First-principles data

With optB88-vdW//rev-vdW-DF2, we obtain for the reaction Ru(cymene)(tmm)* → Ru(tmm)* + cymene* on Ru(0001) precovered with 10.1 H per nm² (1.59 nm² cell, cymene: p-cymene, tmm: trimethylenemethane) (remark: the same calculation in rev-vdW-DF2 missed its lab check on clean surfaces' barriers; the search may have missed a lower arrangement of the layer; DFT didn't follow the whole path) an activation barrier from the adsorbed reactant of 1.08 eV.